First-principles data

We ran transition-state theory on r2SCAN+rVV10 on the reaction [C2H3O2]* + HfI4 → I* + [C2H3O2]HfI3 at a full inhibitor layer of acetic acid (bound by AcOH + OH* → C2H3O2* + H2O; 3.4 per nm²), less one molecule per cell, on amorphous SiO2 with 4.1 OH per nm² (1.45 nm² cell, gas at 10 Pa) (remark: not checked against measurements; one patch of a glass that a learned potential made; the slab has a lower form; with estimated vibrations) and found that its log10 of the net rate per site in s⁻¹, ignoring competing reactions (150 °C) is -8.0, its log10 of the net rate per site in s⁻¹, ignoring competing reactions (250 °C) is -4.6 and its log10 of the net rate per site in s⁻¹, ignoring competing reactions (350 °C) is -4.0. We ran PBE0-D3(BJ)//ωB97X-D3(BJ) on the removal of one bromine atom from an isolated PtBr2 molecule to leave PtBr (remark: not checked against measurements) and found that its bond dissociation energy at 0 K is 3.19 eV. We ran RPBE + Boltzmann transport on Pd5AgP (space group P4/mmm, No. 123) (remark: the same calculation in r2SCAN missed its lab check) and found that its phonon-limited resistivity at 295 K (along a) is 10.3 μΩ cm, its phonon-limited resistivity at 295 K (along c) is 13.2 μΩ cm and its phonon-limited resistivity at 295 K (averaged over directions) is 11.1 μΩ cm. We ran LAK on r2SCAN geometries on an In atom (bonded to 5 O at 2.10 to 2.23 Å) in amorphous InGaZnO4 generated with a cooling rate of 270 K/ps (quenched sample no. 4, free of defects) (remark: such values missed their lab check, which had only other elements; a learned potential made the glass) and found that its quadrupole coupling C_Q of ¹¹⁵In is -63 MHz. We ran rev-vdW-DF2//r2SCAN+rVV10 on tetrakis(ethylmethylamido)hafnium adsorbed on a full inhibitor layer of (dimethylamino)trimethylsilane (bound by SiMe3(NMe2) → SiC5H14N* + ½ H2; 2.0 per nm²), less one molecule per cell, on clean W(110) (simulation cell cross-section 1.48 nm²) (remark: not checked against measurements) and found that its molecular adsorption energy (negative if bound) is -1.65 eV. When a Cl atom (bonded to 3 Cu of the surface; one of 2 alike) of reacted GeCl2 (split into Ge (on Cu) and 2 × Cl (on Cu)) on clean Cu(111) (adsorption density 1.14 nm⁻²) is calculated with PBEsol ΔSCF on r2SCAN+rVV10 geometries (remark: not checked against measurements; other products may be lower), the core-level Cl 2p3/2 binding-energy shift (relative to Cl bonded to Ge in gaseous GeCl2, after adding the adsorbate-free surface's work function) is -2.40 eV. When brookite TiO2(010) (Pbca, free-standing slab, 8 cation layers) (Miller indices referred to a 9.2 × 5.4 × 5.1 Å cell, clean surface) is calculated with one-shot HSE06 on r2SCAN+rVV10 orbitals and geometries (remark: not checked against measurements; the k-mesh can miss a band edge), the ionisation energy (mean of both faces) is 8.23 eV. We ran r2SCAN on P on the Mo site at the (112)[1-10] symmetric tilt grain boundary in C11b MoSi2 (solute on the most highly compressed Mo site, 0.82 nm² of boundary per solute atom) (remark: not checked against measurements; the solute relaxes over 1 Å off that site) and found that its segregation energy from a substitutional site in bulk MoSi2 (negative if bound) is -2.07 eV. We ran ωB97M-V/SMD//B3LYP-D4 with 12 explicit outer waters on the monocation [Mn(C2H3O2)(H2O)4]⁺ in water solution (octahedral, sextet, ligand bound by 2 carboxyl O; ligand, in any protonation state: acetate) (remark: a structure keeps a stray imaginary mode) and found that its total intrinsic atomic orbital charge on the outer waters is 0.31 e. When a Cl atom (bonded to Si; accepting an H bond from N; Cl-Si 2.21 Å) of intact adsorbed SiHCl3 on non-crystalline Si3N4 functionalized with NH2 at 4.3 groups/nm² and NH at 4.3 groups/nm² (adsorption density 0.86 nm⁻²) is calculated with r2SCAN+rVV10 (remark: one small patch, and a learned potential made the glass; the surface is metastable, as it has a lower form), the hydrogen-bond length from H to its acceptor (accepted from N) is 2.31 Å and the height above the adsorbate-free surface's top heavy atom is 1.1 Å. We ran detailed balance with unit sticking on optB88-vdW//rev-vdW-DF2 on Ti(N(CH3)2)2Cl2 adsorbed on Al-terminated γ-TiAl(110) (remark: the same calculation in rev-vdW-DF2 missed its lab check on binding energies) and found that its log10 of the desorption rate constant in s⁻¹ (200 °C) is -2.9, its log10 of the desorption rate constant in s⁻¹ (300 °C) is 1.4 and its log10 of the desorption rate constant in s⁻¹ (400 °C) is 4.4. When the reaction AsO2I(g) + e⁻ → I⁺(g) + AsO2⁻(g) + e⁻ is calculated with r2SCAN-D4//ωB97X-D3(BJ) (remark: not checked against measurements), the thermochemical threshold energy at 0 K is 8.64 eV. When an O atom (of a hydroxyl; neighbours In at 2.15 Å (which has 6 O), In at 2.19 Å (5 O), Zn at 2.42 Å (5 O); H at 0.985 Å; 0.98 Å from the defect) at interstitial H (charge +1; as a hydroxyl; nearest metals In at 2.4 Å, In at 2.6 Å, Ga at 2.6 Å, Ga at 2.6 Å and Zn at 2.7 Å) in a-In–Ga–Zn–O with cation ratio In:Ga:Zn = 3:2:1 is calculated with HSE06 on r2SCAN geometries (remark: such values missed their lab check; a learned potential made the glass), the quadrupole coupling C_Q of ¹⁷O is -4.94 MHz and the field-gradient asymmetry η is 0.79. We ran r2SCAN on an As interstitial in m-ZrO2 and found that its Bader charge of the As atom (defect charge +5) is 2.76 e, its Bader charge of the As atom (defect charge +3) is 1.85 e, its Bader charge of the As atom (defect charge +1) is 0.72 e, its Bader charge of the As atom (defect charge -1) is -0.26 e and its Bader charge of the As atom (defect charge -3) is -1.12 e. We ran r2SCAN on an H atom (neighbours In at 1.83 Å (which has 4 O), In at 2.12 Å (5 O); nearest O at 2.71 and 2.72 Å) at an O vacancy holding two H (charge +1; as two H on metals; the missing O was bonded to 2 In and 1 Zn; nearest metals Zn at 1.8 Å, In at 2.1 Å, In at 2.2 Å, In at 3.2 Å and In at 3.4 Å) in amorphous InZnO_x (In/Zn = 1/1) (remark: a learned potential made the glass; the structure isn't a minimum in HSE06; this form is never the stable one in HSE06) and found that its net s spin on the atom (in its PAW sphere) is 0.026 electrons. We ran r2SCAN on an O atom (neighbours Ga at 1.82 Å (which has 4 O), Zn at 1.87 Å (4 O), Ga at 1.88 Å (3 O); 3.06 Å from the defect) at an O vacancy (charge 0; the missing O was bonded to 3 Ga; nearest metals Ga at 1.4 Å, Ga at 1.7 Å, Ga at 1.9 Å, Zn at 3.5 Å and Zn at 3.5 Å) in a-In–Ga–Zn–O with cation ratio In:Ga:Zn = 1:3:2 (remark: not checked against measurements; a learned potential made the glass; with the core hole its sign may differ) and found that its initial-state O 1s binding-energy shift (relative to its element's mean in the defect-free film) is -0.17 eV and its initial-state O 1s binding-energy shift (relative to the same atom without the defect) is -0.37 eV. When monoclinic (P21/c) ZrO2 with Dy on 6.25% of the cation sites and compensating vacancies on 1.56% of the O sites (stress-free, one quasi-random Zr30Dy2O63 cell) is calculated with HSE06 (remark: not checked against measurements), the shortest edge of the pseudocubic cell is 5.183 Å, the middle edge of the pseudocubic cell is 5.207 Å and the longest edge of the pseudocubic cell is 5.345 Å. We ran optB88-vdW//rev-vdW-DF2 on Hf(HCl)NCl on the mixed hafnium/nitrogen-terminated HfN (100) surface (remark: the same calculation in rev-vdW-DF2 missed its lab check; the program warned about an electronic state) and found that its formation energy (against Hf(s), HCl(g), NH3(g) and H2(g)) is -3.27 eV. We ran HSE06-D3//r2SCAN+rVV10 on MoO2Cl2 on bare C-type (bixbyite) In2O3(111) (coverage 0.56 per nm², reacted: split into MoO2Cl (on In and O) and Cl (on In), 1 Mo-Cl bond opened) (remark: not checked against measurements; other products may be lower) and found that its reactive adsorption energy from the gas (negative if exothermic) is -3.81 eV. We ran CCSD(T)//PBE0-D3(BJ) on the gas-phase reaction HfCp(NMe2)3 + HF → HfF(NMe2)3 + CpH (remark: not checked against measurements; the barrier from the reactants' complex may be much higher) and found that its activation enthalpy at 298 K (one step, from separated reactants) is 39.9 kJ/mol. When SiHCl3 on (2×1) Si0.5Ge0.5(100) with the dimer dangling bonds saturated by hydrogen, one H per dimer atom (associative (non-dissociative) adsorption at 0.82 nm⁻²) is calculated with r2SCAN+rVV10 (remark: not checked against measurements; one random arrangement of the alloy), the adsorption energy (negative if bound) is -0.31 eV. We ran HSE06-D3(BJ)//r2SCAN+rVV10 on the reaction Hf* + TiCl4(g) → [1 Ti in Hf's place]* + HfCl4(g) at a top Hf atom (originally bonded to 6 O) on unmodified (-111) face of monoclinic-phase HfO2 (1.31 nm^2 surface supercell) (remark: not checked against measurements) and found that its reaction energy of the conversion is 0.65 eV. We ran PBEsol (partly with r2SCAN force constants) + T-matrix and Boltzmann transport on Ta on In's site in zinc-blende InAs (space group F-43m) (charge +2, no free-carrier scattering, 1e20 defects/cm³) (remark: the same calculation in r2SCAN missed its lab check on dopants that give free carriers; the defect's scattering is probably a little low; the change in the bonds probably reaches beyond the atoms calculated; from a small supercell, whose images affect the defect strongly; the host's gap nearly or wholly closes in this functional) and found that its reduction of the lattice thermal conductivity at 300 K is 47 % and its added thermal resistivity at 300 K is 42 m K/kW. We ran rev-vdW-DF2//r2SCAN+rVV10 on an inhibitor layer of 1,3-diisopropylimidazol-2-ylidene (bound by IiPr → IiPr*) on amorphous Al2O3 with 7.2 OH per nm² (1.11 nm² cell) (remark: r2SCAN+rVV10 missed its lab check on layers' densities and losses; one more molecule would fit; one patch of a glass that a learned potential made; the slab has a lower form) and found that its reaction energy per added molecule (from 0 to 0.9 per nm²) is -1.91 eV and its reaction energy per added molecule (from 0.9 to 1.8 per nm²) is -0.50 eV.